Simulation summary

1. Pt₂SbAs [P3m1]: DFT-r2SCAN permittivity at 633 nm (ε1) -3.3, permittivity at 633 nm (ε2) 24
2. Rb₂AgCdF₆ [I4/mmm]: DFT-r2SCAN magnetic moment 0.00 μB per atom
3. TiRuIr₆ [P4/mmm]: DFT-r2SCAN interband ε2 (3 eV) 27, interband ε2 (5 eV) 8.9
4. KNbSe₂ [P6₃/mmc]: DFT-HSE06 calculated band gap 1.19 eV
5. V₄InGeN₂ [P-6m2]: DFT-r2SCAN permittivity at 633 nm (ε1) 1.8, permittivity at 633 nm (ε2) 17
6. GdAuOS [P222₁]: DFT-r2SCAN magnetic moment 0.00 μB per atom
7. MoCo₃Al₂ [P4/mmm]: DFT-r2SCAN bulk modulus 171 GPa
8. La2TiPt3Ge4 [P-4m2]: DFT-r2SCAN permittivity at 633 nm (ε1) -0.47, permittivity at 633 nm (ε2) 20
9. CoGa2Al6 [Immm]: DFT-r2SCAN absorption of a small sphere in water (400 to 700 nm) 5.9 μm²/μm³, absorption of a small sphere in water (700 to 1350 nm) 6.0 μm²/μm³
10. Ti₅C₃As₂ [R-3m]: DFT-r2SCAN nearest neighbours (Ti–C) 2.12 Å, nearest neighbours (Ti–As) 2.62 Å
11. La3RhAg [P-1]: DFT-r2SCAN states at the Fermi level 0.94 per eV per atom
12. NbNi₄Al₃ [R-3m]: DFT-r2SCAN unscreened plasma energy of free electrons 3.57 eV, least unscreened plasma energy over polarisations 3.45 eV, lowest plasmon 17.26 eV, sunlight absorbed by an opaque piece 45 %, daylight through a 10 nm film 25 %, width of hyperbolic range 0.00 eV